Compound	Symmetry	System	Functional	Result
beta-GaSe	P63/mmc	(0001) biaxial strain, ε = +1.6%	PBE+D3(BJ)	frequency of the lowest Γ-point optical mode (negative values denote imaginary frequencies) 15.73 cm-1
Cd4BeZnSe2Te4	P3m1	-	PET-OMAD-S (machine-learned potential)	frequency of the lowest Γ-point optical mode (negative values denote imaginary frequencies) 20.52 cm-1
2H-LiNbS2	-	P = 8 GPa	DFT-PBE	frequency of the lowest Γ-point optical mode (negative values denote imaginary frequencies) 74.33 cm-1; average high-frequency dielectric constant 12.28; zero-frequency electronic refractive index (directional average) 3.504
AlB2-type TiB2	P6/mmm	at 12 GPa	DFT-PBEsol	frequency of the lowest Γ-point optical mode (negative values denote imaginary frequencies) 557.2 cm-1